{"compound": "non-crystalline InGaZnO4 formed by cooling at 270 kelvin per picosecond", "system": "Ga atom (bonded to 4 O; 3.62 Å from the defect) at interstitial H (charge +1; as a hydroxyl; nearest metals Ga at 2.4 Å, Zn at 2.6 Å, Ga at 2.6 Å, In at 2.7 Å and In at 2.7 Å)", "method": "HSE06 on r²SCAN geometries", "remark": "such values missed their lab check; a learned potential made the glass", "quadrupole coupling C_Q of ⁷¹Ga [MHz]": 21.2}